DFT results

compound & symmetry & method & result \\
\hline
Cs$_{2}$BiGaBr$_{6}$ & Fm-3m, No. 225 & r2SCAN meta-GGA & magnetic moment 0.00 μB/atom \\
VTcCl$_{6}$ & P-31m, No. 162 & r2SCAN+U+rVV10 & formation energy -1.16 eV/atom \\
LaMn$_{4}$Sb$_{12}$ & Im-3, No. 204 & r2SCAN meta-GGA & largest atomic moment 3.50 μB; magnetisation 0.00 T; size of the spin polarisation at Fermi level 0.0 %; lead of parallel spins over the best other order -35 meV per magnetic atom \\
Lu2ScO4Br & Cmcm & DFT (PBE) & formation energy -3.25 eV/atom \\
LiEuP & P6$_{3}$/mmc, No. 194 & r2SCAN meta-GGA & bulk modulus 49 GPa \\
Co$_{3}$ZnH & Pm-3m, No. 221 & r2SCAN meta-GGA & formation energy 0.08 eV/atom \\
Li$_{3}$GaSn$_{2}$ & I4$_{1}$/amd, No. 141 & the RPA on formation and cohesion (on PBEsol's orbitals) & cohesive energy by the RPA 2.55 eV per atom \\
Ba$_{3}$Mn$_{2}$O$_{5}$ & C2/m, No. 12 & r2SCAN+U & volume 17.3 Å³/atom \\